When neutral Mo_Te (site 5 of 7) in Mo₄SeTe₇ (P3m1) (36 atoms/cell) is calculated with LDA (remark: doubtful), the total magnetic moment per cell is 0.000 Bohr magnetons and the largest local spin magnetic moment μ_spin is 0.000 Bohr magnetons.
When neutral Se_P in a sheet of MnP₂GeSe₆ (30 atoms/cell) is calculated with HSE06 (remark: doubtful), the electron affinity is 5.3 eV.
In the lab, Cu (Fm-3m) shows a mean surface energy of 1.72 J/m² (solid at melting point). We ran LDA on a (110)-oriented Cu surface (film thickness 13.9 Å) (remark: doubtful: it includes the strain energy of another functional's geometry) and found that its surface energy σ is 2.1 J/m².
We ran rev-vdW-DF2 on a 2D sheet of tungsten molybdenum oxide WMoO₆ (Pm) (N = 2 layers) and found that its calculated E_g is 0.7 eV.
When N substituting for O (site 3 of 3) in Hf2Zr3O10 (I4/mmm) (10% N) is calculated with PBE, the unit-cell edge length a is 3.599 Å, the unit-cell parameter c is 26.08 Å, the average distance from the dopant site to its 4 nearest neighbors is 2.258 Å and the relative change in mean atomic volume is 1.856 %.
When the (010) face of platinum palladium silicide PtPdSi₂ (P2₁/m) (film thickness 7.1 Å) is calculated with vdW-DF-cx (remark: doubtful: it includes the strain energy of another functional's geometry), the surface energy σ is 1.9 J/m².
We ran r²SCAN on neutral V_P (site 3 of 3) in indium gallium phosphide InGa₂P₃ (P2₁) (24-atom supercell, elemental reference states) and found that its formation energy is 3.6 eV.
When neutral V_Ta in tantalum niobium oxide TaNbO₅ (C2/m) (28 atoms/cell) is calculated with PBE (remark: doubtful: the moment doesn't fit the electron count, so bands are partly filled on this k-mesh), the calculated maximum gap around the Fermi energy is 2.006 eV and the calculated energy separation between the highest filled and lowest empty states is 0.000 eV.
When the hafnium titanium nitride HfTi₂N₃ (P3̄m1) is calculated with BLYP, the average DOS within approximately ±0.2 eV of the Fermi level is 0.351 states/eV per atom.
When a neutral S vacancy (site 2 of 5) in W2MoS5Te (Cm) (27-atom cell, from the pure elements) is calculated with PBE+D3(BJ), the formation energy is 3.3 eV.
When a 2D sheet of BiSnSbTe₄ (R3m) (1-layer) is calculated with LDA (remark: doubtful), the electron affinity is 4.5 eV.
When the (010) face of hafnium zirconium oxide HfZrO₄ (P2₁/m) (film thickness 5.4 Å) is calculated with PBEsol, the ionization potential (IP) is 6.6 eV.
When neutral Brᵢ in potassium indium bromide KInBr₂ (P3̄m1) (36 atoms/cell) is calculated with PBE, the displacement d_max of the most displaced host atom is 0.729 Å.
We ran HSEsol on Ge substituting for P in In4As3P (P-43m) (1 in 4) and found that its calculated energy separation between the highest filled and lowest empty states is 0.000 eV, its total magnetic moment per cell is 3 Bohr magnetons and its largest local spin magnetic moment μ_spin is 0.251 Bohr magnetons.
We ran SevenNet-0 (machine-learned potential) on ScTaMnCo intermetallic (P4mm) and found that its elastic modulus C44 is 19.27 GPa, its Poisson's ratio (Voigt–Reuss–Hill average) is 0.425, its polycrystalline longitudinal sound velocity is 4.748 km/s, its polycrystalline transverse sound velocity is 1.718 km/s and its Debye temperature from elastic constants is 238.8 K.
When a sheet of In2SSe2 (Cm) (2 layers) is calculated with PET-OMAD-S+D3(BJ) (machine-learned potential), the cleaving energy is 0.6 J/m².